Simulation summary

When Ca6Pt2Au in P-31m is calculated with PET-OMat-S (machine-learned potential), the lowest optical phonon frequency at Γ (imaginary shown as negative) is 41.69 cm-1.